Calculated properties

diniobium carbide (P-3m1, No. 164)
functional: SevenNet-0 (machine-learned potential)
volume: 14.3 Å³/atom

ordered AlP<sub>0.2</sub>Sb<sub>0.8</sub> (R3m, No. 160), (11-20) slab, 6.4 Å slab
functional: HSE06
mean distance to the nearest neighbour: 2.562 Å
distance between the film's outermost nuclei: 4.908 Å
shortest distance between two atoms: 2.316 Å